Calculated properties

| Formula | Space group | Theory | Result |
|---|---|---|---|
| PdCo₂P | Cmcm | r²SCAN | net spin moment 0.56 Bohr magnetons per atom |
| CsZnGaF6 | Imma | r2SCAN + spin-orbit coupling | spin splitting of the valence band 0.00 meV; VB spin-splitting coefficient α 0.00 eV Å; SOC-induced conduction-band spin splitting 0.00 meV; conduction-band spin-splitting coefficient α 0.00 eV Å |
| NbLa₂KO₆ | C2/m | r²SCAN | ratio of bulk modulus to shear modulus 2.10; vl 5.51 km s⁻¹; transverse speed of sound 2.98 km s⁻¹; mean sound velocity vm 3.32 km s⁻¹; θD 394 K; glass limit of κ_lat 1.0 W/(m·K) |
| ZrPtGa | P-62m | r²SCAN | Zr 4d projected DOS at the Fermi level (states/eV per Zr atom) 0.35; Pt 5d projected DOS at the Fermi level (states/eV per Pt atom) 0.096; Ga 4s projected DOS at the Fermi level (states/eV per Ga atom) 0.010; Ga 4p projected DOS at the Fermi level (states/eV per Ga atom) 0.11 |